Simulation summary

Calculations on F migration by the interstitial mechanism in Re [P63/mmc] with r2SCAN+rVV10 on rescaled r2SCAN geometries (remark: not checked against measurements; reaching this path from the most stable site may cost more) yield a [001] migration barrier ΔE_mig without zero-point vibrational energy (ZPVE) of 0.94 eV and a diffusion barrier along [001] with r2SCAN zero-point correction of 0.92 eV.
Calculations on a Si atom (bonded to 3 O at 1.67 to 1.70 Å and 1 Hf at 2.79 Å; 2.8 Å from the defect's centre; 0.9 Å into the amorphous SiO2 from the interface) at an O vacancy with added H (charge -1; 1.6 Å into the amorphous HfO2 from the interface) in a stack of bilayer of a-HfO2 on top of a-SiO2 with r2SCAN ΔSCF on HSE06 geometries (remark: atoms' shifts narrowly missed their lab check; one small model of the interface; includes a wider rearrangement of the stack; atoms move off their sites; the frozen core made Si's shifts 12% too large in test molecules) yield a Si 2p BE shift vs. the same atom without the defect of -1.77 eV.
With transition-state theory on RPBE with r2SCAN+rVV10's prefactor, we obtain for a single Co adatom on Al(111) with Ti in a quarter of its top layer (remark: not checked against measurements; the adatom is metastable, as it's lower once it enters or rearranges the surface; functionals disagree on its spin; the added element's arrangement is assumed) a hopping rate per path in the easiest direction at 25 °C of 88000 s⁻¹, a hopping rate per path in the easiest direction at 100 °C of 2.7e+06 s⁻¹, a hopping rate per path in the easiest direction at 250 °C of 1.3e+08 s⁻¹ and a hopping rate per path in the easiest direction at 400 °C of 1.1e+09 s⁻¹.
Calculations on the sodium–vacancy complex (Na_Zn–V_S) in sphalerite (ZnS) (charge +1, atom: Zn with 3 S at 2.24 to 2.25 Å, 3.0 Å from the defect) with r2SCAN ΔSCF (remark: such values missed their lab check, which had only other elements) yield a ΔE_B(Zn 2p) relative to the perfect crystal of 1.13 eV, an initial-state component of the zinc 2p XPS chemical shift, referenced to the defect-free host of 1.15 eV and a screening contribution to the Zn 2p binding-energy shift with respect to the pristine crystal of -0.02 eV.
With DFT (r2SCAN), we obtain for germanium at the oxygen position in IrO2 [P42/mnm] (Δμ_i ≤ 0 and vacancy E_f ≥ 0 as the only bounds on the rich limits, no limits from other compounds) (remark: not checked against measurements) a dissolution energy of Ge from bulk Ge (Ir-rich) of 3.96 eV and a dissolution energy of Ge from bulk Ge (O-rich) of 5.39 eV.
With rev-vdW-DF2, we obtain for *CH3NCH2 → *CH3NCH + *H over Ni(111) a breaking C-H bond distance at the TS of 1.56 Å, a ν‡ (magnitude of the imaginary frequency, fixed slab) of 847 cm^-1, a net QTAIM charge on the adsorbate in the transition state of -0.43 e and a zero-point energy correction to the forward activation energy of -0.13 eV.
Calculations on nickel at the aluminum position in rhombohedral LaAlO3 (most stable configuration of each charge state) with DFT (r2SCAN) (remark: rough, as the host's stress is far from linear; the supercell may bias an open shell's anisotropy; not checked against measurements) yield a lowest eigenvalue of the elastic dipole tensor in charge state 0 (positive for lattice expansion) of 1.0 eV, a second-largest principal component of the elastic dipole tensor for charge state 0 (positive if the defect expands the lattice) of 2.5 eV and an elastic dipole tensor, max. principal value (q = 0, > 0 for expansion) of 5.5 eV.
Calculations on an O atom (bonded to 2 In and 2 Zn; 3.44 Å from the defect) at an O vacancy with one H 2.4 Å away (charge -1; as H on metal; the missing O was bonded to 1 In and 2 Zn; the metals nearest to the vacant site are Zn at 1.5 Å, Zn at 1.6 Å, In at 2.4 Å, Zn at 2.8 Å and Zn at 2.9 Å) in amorphous In-Ga-Zn oxide (In:Ga:Zn = 5:1:6) with DFT (r2SCAN) (remark: such values missed their lab check; a learned potential made the glass; it may ionize in a larger cell; metals trap two of the electrons, and in HSE06 such forms are almost never as stable as charge +1) yield a NQCC C_Q for ¹⁷O of 1.36 MHz and an asymmetry η_Q of the quadrupole coupling tensor of 0.57.
Calculations on the gas-phase reaction Ta(NH2)F4 + NH3 → Ta(NH2)2F3 + HF with collision-limit rate theory on PBE0-D3(BJ)//ωB97X-D3(BJ) (remark: the same calculation in ωB97M-V missed its lab check on rates; no saddle was found, and the real rate may be far lower) yield a log10 of an upper limit on the rate constant (cm³ molecule⁻¹ s⁻¹) at 100 °C in the high-pressure limit of -19.7, a log10 of an upper limit on the rate constant (cm³ molecule⁻¹ s⁻¹) at 200 °C in the high-pressure limit of -17.5, a log10 of an upper limit on the rate constant (cm³ molecule⁻¹ s⁻¹) at 300 °C in the high-pressure limit of -16.0 and a log10 of an upper limit on the rate constant (cm³ molecule⁻¹ s⁻¹) at 400 °C in the high-pressure limit of -14.9.
Calculations on an O atom (of a hydroxyl; neighbours Zn at 1.94 Å (which has 4 O), Zn at 2.08 Å (4 O), Zn at 2.26 Å (5 O); H at 0.996 Å; 1.0 Å from the defect) at interstitial H (charge -1; as a hydroxyl; nearest metals Zn at 2.3 Å, Zn at 2.3 Å, Zn at 2.5 Å, Zn at 2.6 Å and Zn at 2.8 Å) in amorphous 2:1:3 indium-gallium-zinc oxide with r2SCAN ΔSCF (remark: a learned potential made the glass; metals trap two of the electrons, and in HSE06 such forms are almost never as stable as charge +1; includes a lasting rearrangement of the glass; without the cell's charged background, about 0.2 eV higher per unit of positive charge) yield an O 1s core-level binding energy shift relative to the O average in the defect-free film of 0.76 eV.
With r2SCAN+rVV10, we obtain for a tetragonal PbZr0.5Ti0.5O3(001) thin film (space group P4mm) with rhodium (001) top and bottom electrodes shorted together (17 cation planes, PbO-ended, ordered alloy, face-centred cubic Rh adopting the film's in-plane lattice, monodomain) (remark: not checked against measurements; the electrode is strained by up to 6.0%; an interface reacted) an out-of-plane polarization of the mid-film structure, evaluated at zero field of 85.1 μC/cm2, a D at the film center of 85.3 μC/cm2 and a perpendicular strain ε_⊥ at the centre of the film, measured from bulk with the same in-plane lattice of 0.1 %.
Calculations on an extra Si atom in amorphous Pd80Si20 (relaxed from the largest voids, mean over sites) with DFT (r2SCAN) (remark: a learned potential made the glass) yield a q_Bader(Si) at the energy minimum of 1.19 e, a volume assigned to silicon at rest by Bader partitioning of the charge density of 9.1 Å^3, an atomic magnetic moment of Si at a local energy minimum of 0 μB and a shortest Si–X distance (X = any atom), relaxed geometry of 2.29 Å.
Calculations on P_Ni at the NiAl(110)/α-quartz SiO2(0001) coincidence interface with O-terminated SiO2 (solute occupying an Ni site 1.3 Å from the interface plane, one per 1.74 nm², surface cells matched 15:8, rotated by 30°, SiO2 strained 2.9% and 0.8%) with DFT (r2SCAN) (remark: not checked against measurements; an idealized interface, with no sites tried inside the SiO2; the partner has distorted) yield a solute binding energy relative to a substitutional site in bulk NiAl, negative if bound of -2.73 eV.
With rev-vdW-DF2, we obtain for a single Pt adatom on monolayer 1T-PtSe2 (remark: the same calculation in r2SCAN+rVV10 missed its lab check on metal adatoms) an adatom adsorption energy E_ads (gas-phase atom as zero, negative if bound) of -3.216 eV.
Calculations on an O atom (neighbours Ga at 1.80 Å (which has 3 O), Zn at 2.06 Å (4 O), Zn at 2.11 Å (4 O), Zn at 2.16 Å (4 O); 2.41 Å from the defect) at an O vacancy (charge +2; the missing O was bonded to 2 Ga and 1 Zn; nearest metals Ga at 1.9 Å, Zn at 2.2 Å, Zn at 3.3 Å, Zn at 3.5 Å and Zn at 3.5 Å) in amorphous Ga-Zn oxide (Ga:Zn = 1:5) with r2SCAN with half a core hole (remark: such values missed their lab check; a learned potential made the glass; includes a lasting rearrangement of the glass) yield a change in oxygen K-edge X-ray absorption onset energy from that of the same atom without the defect of -0.94 eV and an O K-edge XAS centroid shift vs. the same atom in the defect-free structure of -0.17 eV.
Calculations on the band of the bend of OH bonded to Si (the higher in wavenumber of 2 such; one mode per cell) at the reacting site after the step O-H* + SiMe3(NEt2) → O-SiMe2(NEt2)* + CH4 on (101) surface of α-cristobalite SiO2 with 4.9 Q³ silanols/nm² (in-plane cell area of 1.6 nm²) with r2SCAN+rVV10 (remark: not checked against measurements; the product may have lower forms) yield an out-of-plane IR intensity per cell of 59 km/mol.